Simulation summary

Compound  Symmetry  Theory  Bulk modulus [GPa]
MoCa2O5  No. 5  r2SCAN  80